DFT results

Formula  Space group  Case  Method  Remark  Result
the gas-phase ion-pair formation e⁻ + GeMe2(vinyl) → GeMe2⁺ + C2H3⁻ + e⁻  -  -  B2GP-PLYP-D3(BJ)//ωB97X-D3(BJ)  not checked against measurements  thermochemical reaction threshold ΔE(0 K) 9.71 eV
a-InGaZnO (In:Ga:Zn = 1:1:2)  -  O vacancy holding one H (charge 0; as H on metal; the missing O was bonded to 1 In, 1 Ga and 2 Zn; nearest metals Zn at 1.9 Å, Ga at 2.0 Å, In at 2.1 Å, Zn at 2.3 Å and Zn at 3.4 Å)  DFT-r2SCAN  not checked against measurements; a learned potential made the glass; it may ionize in a larger cell; this form is never the stable one in HSE06  rms width of the whole ESR spectrum from In, Ga and H hyperfine coupling 238.9 mT; standard deviation of the complete electron paramagnetic resonance line shape from hyperfine coupling to all indium, gallium and hydrogen nuclei but the single largest contributor 16.6 mT; spin-density participation ratio normalised to a cell of about 160 atoms 0.071
amorphous In-Ga-Zn oxide (In:Ga:Zn = 5:1:6)  -  O atom (bonded to 2 In and 2 Zn; 3.08 Å from the defect) at interstitial H (charge -1; as H on metal; nearest metals In at 1.9 Å, Zn at 1.9 Å, Zn at 3.0 Å, In at 3.1 Å and In at 3.3 Å)  HSE06 on r2SCAN geometries  such values missed their lab check; a learned potential made the glass; usually not the lowest form at this charge  ¹⁷O quadrupole coupling constant (C_Q) 3.19 MHz
bare β-Si3N4(0001)  -  surface N atom (bonded to H and 2 Si; 0.3 Å below the adsorbate-free surface's top heavy atom) beside reacted CH4 (split into CH3 (on Si) and H (on N)), coverage 0.67 per nm²  r2SCAN ΔSCF on r2SCAN+rVV10 geometries  its lab check passed, but had no case like this; the surface is metastable, as it has a lower form; other products may be lower  N 1s BE (vs. E_vac of the adsorbate-free surface, one-point calibration to experiment) 404.31 eV; N 1s core-level shift with respect to the substrate line 1.67 eV; N 1s initial-state shift vs. the substrate line 1.36 eV; final-state component of the N 1s CLS (referenced to the substrate line) 0.31 eV
gas-phase dissociation GaMe(NH2) → Ga(NH2) + CH3  -  -  CCSD(T)//ωB97X-D3(BJ)  not checked against measurements  bond dissociation energy at 0 K 1.07 eV
reaction Al(N(CH3)2)(CH3)* → Al(N(CH3)2)* + CH3* on Mo(111)  -  -  r2SCAN+rVV10//rev-vdW-DF2  the same calculation in rev-vdW-DF2 missed its lab check  energy barrier for the surface reaction from the adsorbed initial state 0.49 eV
the reaction SiCl2F2* → SiCl2F* + F* on Si-terminated PtSi(011) (axes b < a < c)  -  -  r2SCAN+rVV10//rev-vdW-DF2  not checked against measurements  reaction energy with each species adsorbed separately -1.41 eV
amorphous In-Zn-O with In:Zn = 1:1  -  O atom (bonded to 3 In and 1 Zn; 2.97 Å from the defect) at an O vacancy holding one H (charge +1; as H on metal; the missing O was bonded to 3 In and 1 Zn; nearest metals In at 2.0 Å, In at 2.3 Å, In at 2.5 Å, Zn at 2.6 Å and Zn at 2.6 Å)  DFT-r2SCAN  such values missed their lab check; a learned potential made the glass  ¹⁷O quadrupole coupling constant (C_Q) 1.46 MHz; EFG asymmetry parameter η 0.84
otherwise H-covered Ge(001)-2×1  -  reaction Cl* + H* → HCl(g) (recombinative desorption) with one atom from each of two neighbouring top atoms that aren't dimerised (GeH-Cl and SnH-H), 2.56 nm² cell  transition-state theory on r2SCAN+rVV10  this method missed its lab check on barriers; a lower path may exist  log10 of k in 1/s for the activated step at a temperature of 300 °C -0.9; log10 of k in 1/s for the activated step at a temperature of 400 °C 1.2; log10 of k in 1/s for the activated step at a temperature of 500 °C 2.8
amorphous In-Ga-O with In:Ga = 1:2  -  Ga atom (bonded to 4 O; to 5 O without the defect; 3.67 Å from the defect) at an O vacancy holding two H (charge +2; as one H on metal and a hydroxyl; the missing O was bonded to 4 Ga; nearest metals Ga at 1.8 Å, Ga at 2.0 Å, Ga at 2.2 Å, Ga at 2.2 Å and Ga at 3.3 Å)  LAK on r2SCAN geometries  such values missed their lab check; a learned potential made the glass  ⁷¹Ga C_Q -11.2 MHz
Si-for-Al substitution at the Σ5 (310)[001] symmetric tilt grain boundary in NiAl of CsCl type  -  Γ = 1/0.78 atoms/nm²  RPBE  not checked against measurements  Rice-Wang change in cleavage work per impurity atom (negative when embrittling), impurity at its minimum-energy site on either cleaved surface -0.27 eV
CH3CNCH2* on Ni/Si-terminated NiSi(111)  -  -  rev-vdW-DF2  this method missed its lab check  E_form (ref. CH4(g), NH3(g), H2(g)) 2.49 eV
low-density a-InGaZnO4 model with ρ = 4.75 g·cm⁻³  -  Zn atom (bonded to 4 O at 1.89 to 2.48 Å), sample 6, generated by quenching, no defect introduced  r2SCAN with semicore states  such values missed their lab check; a learned potential made the glass  ⁶⁷Zn C_Q 43.7 MHz
an O vacancy near the interface of amorphous SiO2 on amorphous InGaZnO4 (model 2)  -  3.4 Å into the amorphous InGaZnO4 from interface 2, total charge 0, reaction: the O vacancy + H2 → 2 H on its cations  DFT-r2SCAN  one path at one site in one model; not checked against measurements  energy change from the isolated neutral site and gaseous H2 to the initial state 0.57 eV; saddle-point energy relative to the neutral site and H2 at infinite separation 1.12 eV; E_FS − E(site⁰) − E(H2, gas) 0.28 eV
amorphous In-Ga-Zn oxide (In:Ga:Zn = 1:1:4)  -  O atom (bonded to 1 In, 1 Ga and 1 Zn; 2.80 Å from the defect) at an O vacancy holding one H (charge -1; as H on metal; the missing O was bonded to 2 Ga and 1 Zn; nearest metals Ga at 1.8 Å, Zn at 1.9 Å, Ga at 2.7 Å, Ga at 3.1 Å and Ga at 3.4 Å)  DFT-r2SCAN  not checked against measurements; a learned potential made the glass; it may ionize in a larger cell; metals trap two of the electrons, and in HSE06 such forms are almost never as stable as charge +1; without the cell's charged background, about 0.2 eV higher per unit of positive charge; with the core hole its sign may differ  ΔE_B(O 1s, initial state) with respect to the pristine-film O average -0.16 eV; initial-state oxygen 1s core-electron binding energy minus that of the same atom without the defect -0.12 eV
polar Pca2₁ phase of Hf0.75Zr0.25O2 with 6.25 cat.% Ga and compensating vacancies on 1.56% of O sites  -  fully relaxed Hf23Zr7Ga2O63 supercell, one special quasi-random structure  r2SCAN+rVV10  -  ECN(Ga) 5.0; average bond length l_av of Ga 1.966 Å; ECN(Hf) 6.6; average bond length l_av of Hf 2.126 Å; ECN(Zr) 6.6; average bond length l_av of Zr 2.134 Å
dissociative ionization of gaseous Mo(CO)6 by electron impact to give Mo(CO)5 + CO⁺ + 2 e⁻  -  -  r2SCAN-D4//ωB97X-D3(BJ)  not checked against measurements  thermochemical reaction threshold ΔE(0 K) 15.58 eV
reaction MoCl4⁺(g) → MoCl3⁺(g) + Cl(g)  -  -  ωB97M-V//ωB97X-D3(BJ)  not checked against measurements  E_diss at 0 K 3.44 eV
gas-phase dissociative electron attachment e⁻ + In(MeCp) → In + MeCp⁻  -  -  B2GP-PLYP-D3(BJ)//ωB97X-D3(BJ)  not checked against measurements  thermochemical reaction threshold ΔE(0 K) 1.57 eV
dissociation of adsorbed SiH3Br into SiH2Br* and H* on Si-terminated Mo5Si3(110)  -  -  RPBE//rev-vdW-DF2  the barrier may be too low, as DFT didn't follow the whole path; it probably has a faster way to split  energy barrier for the surface reaction from the adsorbed initial state 0.00 eV; E_TS − E(gas-phase reactant) -0.55 eV
Mn substituting for Al at the Σ3 (111)[1-10] symmetric tilt grain boundary in CsCl-type RuAl  -  3.24 solute atoms per nm²  r2SCAN + Landauer transport  this method missed its lab check on pure metals' clean boundaries; the solute hardly binds there; the solute's site lies off the boundary plane; what a magnetic solute adds depends strongly on the functional; may not be converged  spin-up RA product 4.02 fΩ m²; spin-resolved specific resistance (spin down) 2.94 fΩ m²
O vacancy near the interface of orthorhombic Hf0.5Zr0.5O2(100) on amorphous SiO2  -  2-coordinated site (all Si) in amorphous SiO2, 1.9 Å away from interface 1  DFT-HSE06  one site in one model; this method missed its lab check  A_iso(29Si) of the atom with the highest spin population, q = +1 -1243.5 MHz
surface reaction Mo(NH2)I2(ads) → Mo(NH)I2(ads) + H(ads) on the Mo/N-terminated (001) plane of β-Mo2N  -  -  r2SCAN+rVV10//rev-vdW-DF2  this method puts whole depositions too far uphill; the program warned about an electronic state  reaction energy with each species adsorbed separately 0.10 eV
monoclinic P21/c Hf0.5Zr0.5O2 with uncompensated V_O on 1.56% of the O sites  -  polar-phase (111) in-plane lattice, ε_∥ = -2%, this phase in its lowest-energy epitaxial orientation, single quasirandom Hf16Zr16O63 supercell  r2SCAN+rVV10  not checked against measurements; the monoclinic phase is strongly distorted  smallest pseudocubic lattice constant 5.041 Å; intermediate axis length of the pseudocubic unit cell 5.157 Å; pseudocubic long-axis length 5.345 Å
the gas-phase reaction SiF3(OMe) → SiF3 + OMe  -  -  a collision-limit estimate on r2SCAN-D4//PBE0-D3(BJ)  not checked against measurements  upper-bound log10 k(p→∞) at 200 °C, with k in s⁻¹ -35.2; upper-bound log10 k(p→∞) at 300 °C, with k in s⁻¹ -25.8; upper-bound log10 k(p→∞) at 400 °C, with k in s⁻¹ -19.2
gaseous Si(NCO)2  -  name: bis(isocyanato)silicon  B2GP-PLYP-D3(BJ)//ωB97X-D3(BJ)  not checked against measurements  IP_vert 9.55 eV; IP_ad 9.03 eV; electron affinity (vertical) 0.93 eV; EA_adiab 1.23 eV; negative-ion vertical detachment energy 1.47 eV
unimolecular decomposition of WH2F(g) to WHF(g) and H(g)  -  -  B2GP-PLYP-D3(BJ)//ωB97X-D3(BJ)  not checked against measurements  bond dissociation energy at 0 K 3.00 eV
substitutional N on the O site in amorphous Ga-Zn-O (Ga:Zn = 1:5)  -  where the host O had one 1.87 Å bond to Ga and three bonds to Zn of 2.02, 2.03 and 2.12 Å  HISS  a learned potential made the glass; not checked against measurements, and a related check on crystals missed; one site in one model  (+/-) CTL below the CBM 1.57 eV; (+/-) CTL above the VBM 1.83 eV
ordered Hf0.5Zr0.5O2  Pc, monoclinic  Ga_Hf–H_i pair, polar orthorhombic phase, Hf and Zr in alternate (001) planes, charge -2, C1 symmetry, local vibrational mode: the 3rd highest of 3  RPBE at r2SCAN's lattice  the structure may be metastable in r2SCAN  harmonic frequency 1075 cm⁻¹
beta-gallium(III) oxide  C2/m, monoclinic  C_O–Sn_Ga pair, charge -1, at a 4-fold site of O and a 6-fold site of Ga, C1 symmetry, local vibrational mode: the only one, mainly a stretch of Ga-C  DFT-r2SCAN  -  KE(defect C)/KE(mode) 0.89; kinetic energy distribution (KED) fraction for one gallium atom 1.87 Å from the defect's carbon 0.04
gas-phase reaction W2O2F8 → 2 WOF4  -  -  CCSD(T)//PBE0-D3(BJ)  not checked against measurements  reaction enthalpy for dissociation at 298 K 68.4 kJ mol⁻¹
vapor-phase ligand metathesis of RhCl(CO)2 with SiH2Cl2 giving RhH(CO)2 and SiHCl3  -  -  ωB97M-V//ωB97X-D3(BJ)  -  ratio of the Eckart tunneling-corrected to the uncorrected rate constant for the highest TS at 100 °C 1; ratio of the Eckart tunneling-corrected to the uncorrected rate constant for the highest TS at 200 °C 1; ratio of the Eckart tunneling-corrected to the uncorrected rate constant for the highest TS at 300 °C 1; ratio of the Eckart tunneling-corrected to the uncorrected rate constant for the highest TS at 400 °C 1